Formula & Symmetry & Method & Mass density [g/cm³] & measured \\
\hline
MoS2 & P63/mmc & r2SCAN+rVV10 & 4.50 & density = 4.9 g/cm³ (given as specific gravity) \\